Task: estimate the rev-vdW-DF2//r2SCAN+rVV10 result for MoCl5 adsorbed on a full inhibitor layer of pyridine (bound by pyridine → C5H4N* + ½ H2; 4.7 per nm²) on bare W(110) (1.48 nm² cell) (remark: not checked against measurements; the adsorbed precursor is ionized, so this holds only at about one per cell).
Answer: adsorption energy for molecular (undissociated) adsorption, negative if favorable -1.79 eV

Task: estimate the rev-vdW-DF2//r2SCAN+rVV10 result for butanethiol adsorbed on bare (100) face of TiC (1.21 nm² surface unit cell) (remark: not checked against measurements).
Answer: adsorption energy for molecular (undissociated) adsorption, negative if favorable -0.95 eV

Q: What does optB88-vdW//r2SCAN+rVV10 give for tricarbonyl(1,3-cyclohexadiene)ruthenium adsorbed on a full inhibitor layer of butanal (bound by butanal → C4H7O* + ½ H2; 3.8 per nm²), less one molecule per cell, on clean ruthenium (0001) surface (1.57 nm² surface unit cell) (remark: not checked against measurements; it binds more strongly between the inhibitors; the inhibitors move aside, over an unknown barrier)?
A: The adsorption energy for molecular (undissociated) adsorption, negative if favorable is -0.88 eV.

Task: estimate the rev-vdW-DF2//r2SCAN+rVV10 result for (cyclopentadienyl)tris(dimethylamido)hafnium adsorbed on a full inhibitor layer of iodoethane (bound by EtI → C2H5* + I*; 1.7 per nm²), less one molecule per cell, on a-HfO₂ (6.7 OH/nm²) (1.19 nm² surface unit cell) (remark: not checked against measurements; one patch of a glass that a learned potential made).
Answer: adsorption energy for molecular (undissociated) adsorption, negative if favorable -1.13 eV